Calculated properties

When tetragonal Mg2Rh (I4/mmm) ((001) top surface, current along [100], single crystal with fully diffuse surfaces) is calculated with r2SCAN + a Boltzmann size-effect model (remark: not checked against measurements; its bulk resistivity comes from a calculation that missed its lab check), the line resistivity at 295 K (5 nm CD, aspect ratio 1) is 41.4 μΩ cm, the line resistivity at 295 K (10 nm CD, aspect ratio 1) is 24.1 μΩ cm and the line resistivity at 295 K (20 nm CD, aspect ratio 1) is 15.3 μΩ cm.